Computed values

PBEsol run on ScAg3Zn2(10-10) surface (P63/mmc, No. 194), film 11.6 angstroms in thickness finished: work function = 4.38 eV